Calculated properties

We ran HSE on V4Sc2AgKO14 (P21) and found that its calculated minimum direct band gap is 4.43 eV, its crystallographic density Dx is 3.03 g/cc and its decomposition energy ΔEd (compound minus competing phases) is 4 meV/atom. We ran HSE on MgB2C2 (Cmce) and found that its calculated minimum direct band gap is 2.02 eV.